Computed values

Compound  Symmetry  System  Functional  Strain energy per atom [meV per atom]  Average in-plane stress (tensile positive) [GPa]
ruthenium cobalt nickel silicide (RuCo2NiSi8)  R3m  +1.5% (0001) biaxial strain  PET-OMat-S (machine-learned potential)  3.205  2.619
Ba2ZrTiO6  P4/mmm  +1.5% biaxial strain in the (110) plane  SevenNet-0+D3(BJ) (machine-learned potential)  6.230  4.618